* SrFeCr2O8 (space group P-3m1), neutral V(O) defect (1-fold site), supercell size: 36 atoms, reference: pure elements: HSE06 hybrid DFT (remark: doubtful: it includes the strain energy of another functional's geometry) defect formation energy 1.63 eV
* HfTa4Si3 (space group I4/mcm): HISS D(E) averaged from about 0.4 eV below to about 0.4 eV above EF 0.455 states/eV per atom